Computed values

| compound | space group | theory | result |
|---|---|---|---|
| KLiPbO2 | C2/m | r2SCAN+rVV10 | electron effective mass m_e* along the b direction 0.73 m_0; effective mass m_n* for electrons 11° away from the a axis 0.78 m_0; electron effective mass along a direction 11° from the reciprocal axis c* 2.6 m_0 |
| orthorhombic Rb2NiFeS4 | Fddd, #70 | r2SCAN+rVV10 | a-axis electron effective mass 1.5 m_0; electron effective mass m_e* along the b direction 1.6 m_0; m_e*[001] 7.0 m_0 |
| CsNp(AsO4)2 | P-3 | r²SCAN | in-plane (ab) electron effective mass 4.3 m_0 |
| orthorhombic Ba4Ti2IrO10 | Cmce, #64 | r²SCAN | m_e*[001] 12 m_0; electron effective mass m_e* along the b direction 37 m_0 |